PBEsol run on Sr2HfZrO6 (space group I4/m, #87) finished: computed Eg (direct) = 3.915 eV
PBEsol run on Ru4GePb (space group P-6, #174) (remark: doubtful: it includes the strain energy of another functional's geometry) finished: ΔHf = 0.48 eV atom⁻¹
PBE run on HfNiSi2 (space group Pmn21, #31) finished: volume = 14.3 Å³ per atom
PBEsol run on FeCoO2 (space group P2/m), -2.25% biaxial strain in the (100) plane, other dimensions held finished: total magnetic moment per atom = 0.00 μB per atom